When tetragonal ordered Ga0.2Al0.8As0.4Sb0.6 (I-4m2, No. 119) is calculated with r2SCAN+SOC, the hole conductivity effective mass (directional harmonic mean) is 0.183 m_e.

We ran DFT-PBEsol on orthorhombic yttrium scandium indium nitride YSc2InN4 (Imma, No. 74) and found that its B0 is 191 GPa.

We ran DFT-HSE06 on sodium substituting for rubidium (Na_{Rb}) in cubic ordered Rb0.5K0.5Cl (Fm-3m, No. 225) (substituted fraction x = 1/8) and found that its calculated widest DOS gap near the Fermi level EF is 6.168 eV and its calculated energy of the lowest unoccupied state relative to the highest occupied state is 6.168 eV.

When hafnium substituting for americium (Hf_{Am}) in hexagonal RbAmCO5 (P63/mmc, No. 194) (substituted fraction x = 1/6) is calculated with DFT-PBEsol, the cell parameter a is 5.020 angstrom, the length of lattice vector c is 11.23 angstrom, the average of the 2 shortest interatomic distances from the doping site is 1.938 angstrom and the ΔV_atom/V_atom is 1.808 %.

When a neutral O interstitial in K2Cd2STe2 (C2/m) (28-atom cell) is calculated with DFT-r2SCAN, the calculated widest DOS gap near the Fermi level EF is 1.756 eV and the calculated energy of the lowest unoccupied state relative to the highest occupied state is 1.756 eV.

We ran PBEsol+DMFT on manganese substituting for iridium (Mn_{Ir}) in cubic TiIrCoAl intermetallic (F-43m, No. 216) (substituted fraction x = 1/8) and found that its largest screened d-shell local moment in the paramagnetic phase is 0.608 μB and its instantaneous d-shell moment (maximum over sites) is 1.807 μB.

We ran DFT-PBEsol on neutral platinum on the hafnium site (Pt_{Hf}) in trigonal Hf3Pt2NiAl3 intermetallic (P31m, No. 157) (27-atom host supercell) and found that its density of states N(E) averaged over approximately EF ± 0.4 eV is 0.474 states/eV per atom.

When a neutral strontium vacancy defect (v_{Sr}) in hexagonal SrIn5 intermetallic (P6/mmm, No. 191) (36-atom host supercell, Sr-rich regime) is calculated with BEEF-vdW (remark: doubtful: it includes the strain energy of another functional's geometry), the formation energy E_f is 1.5 eV.

We ran r2SCAN+SOC on lutetium substituting for scandium (Lu_{Sc}) in tetragonal LaSc2Zn intermetallic (P4/mmm, No. 123) (substituted fraction x = 1/16) and found that its density of states N(E) averaged over approximately EF ± 0.4 eV is 1.126 states/eV per atom.

We ran DFT (LDA) on a neutral carbon vacancy defect (v_{C}) (next to 2 C) in monoclinic yttrium carbide YC2 (C2/m, No. 12) (24-atom host supercell, Y-rich regime) (remark: doubtful: it includes the strain energy of another functional's geometry) and found that its formation energy E_f is 1.3 eV.

We ran DFT-HSE06 on palladium substituting for zinc (Pd_{Zn}) in monoclinic ZnMoO4 (substituted fraction x = 1/4) and found that its substitution energy E_sub is 2.9 eV.

When rhombohedral ordered Cd0.6Hg0.4S0.4Te0.6 (R3m, No. 160) is calculated with PET-OMat-S (machine-learned potential), the ΔHf is -0.3 eV/atom.